compound, symmetry, case, measured, functional, remark, ionisation energy [eV]
monoclinic Sc2Zr2O7, "C2/m, monoclinic", "(010) facet, film thickness 8.9 Å", -, r²SCAN, -, 7.11
monoclinic PbBiO2F, "P2_1/m, monoclinic", "(001) facet, film thickness 14.4 Å", -, HISS, -, 5.50
PbO2, C2/m, "(110) surface, 8.8 Å film", -, optB86b-vdW, -, 6.92
KLiCu2Cl4, I222, "(001) surface, 12.0 Å film", -, r²SCAN, -, 5.36
monoclinic strontium selenite, "P2_1/m, monoclinic", "(001) facet, film thickness 6.2 Å", -, WC, -, 5.37
orthorhombic tin(IV) oxide, "Pnma, orthorhombic", "(100) facet, film thickness 9.2 Å", SnO2 (P42/mnm): ionisation energy = 7.9 eV (valence band maximum relative to vacuum), DFT-LDA, -, 7.27
tetragonal In4GaNAs4, "I-4, tetragonal", "(100) facet, film thickness 4.5 Å", -, DFT-LDA, -, 4.76
4H-SiC, P63mc, "(10-10) surface, 10.7 Å film, hydrogen-capped", -, HSE, -, 5.58
tetragonal Cs5AgBr4, "I4/mmm, tetragonal", "(110) facet, film thickness 7.2 Å", -, GGA-PBEsol, -, 3.68
trigonal Pb2CdI6, "P-31m, trigonal", "2D sheet, 1 ML", -, r2SCAN+D3(BJ), -, 6.53
tetragonal Cs2CuAuCl6, "I4/mmm, tetragonal", "(100) facet, film thickness 14.2 Å", -, HSE, -, 6.55
rhombohedral CaAgF3, "R3c, rhombohedral", "(11-20) facet, film thickness 8.9 Å", -, HSE, -, 7.11
monoclinic AuAlS2, "C2/c, monoclinic", "(001) facet, film thickness 14.6 Å", -, rev-vdW-DF2, -, 5.78
monoclinic Sr2Zr3O8, "C2/m, monoclinic", "(110) facet, film thickness 5.6 Å", -, HSE, -, 6.46
monoclinic Ga2SSe2, "Cm, monoclinic", "(010) facet, film thickness 11.3 Å", -, optPBE-vdW, -, 6.11
orthorhombic HgZnSSe, "P222_1, orthorhombic", "(110) facet, film thickness 16.3 Å", -, AM05, -, 5.49
monoclinic RhClI2, "C2/m, monoclinic", "2D sheet, layer count 2", -, DFT-LDA, -, 5.60
monoclinic CdSbO2Cl, "P2_1/m, monoclinic", "(110) facet, film thickness 6.6 Å", -, DFT-LDA, -, 6.71
tetragonal Rb2AgAuH6, "I4/mmm, tetragonal", "(100) facet, film thickness 5.8 Å", -, GGA-PBEsol, -, 4.47
RbK2OsO4, I-4m2, "(100) surface, 6.3 Å film", -, LDA+SOC, -, 3.24
monoclinic ordered Ge0.4Si0.6, "C2/c, monoclinic", "(001) facet, H-passivated thin film, t = 9.3 Å", -, TM, -, 4.83
rhombohedral LiSnS2, "R-3m, rhombohedral", "(10-10) facet, film thickness 4.3 Å", -, DFT-LDA, doubtful: a label or description may not fit the structure that was computed, 5.77
NaGdSe2, R-3m, "(11-20) surface, 8.3 Å film", -, GGA-PBEsol, -, 4.80
monoclinic dicadmium stannate, "C2/m, monoclinic", "(100) facet, film thickness 10.0 Å", -, r2SCAN+rVV10, -, 6.47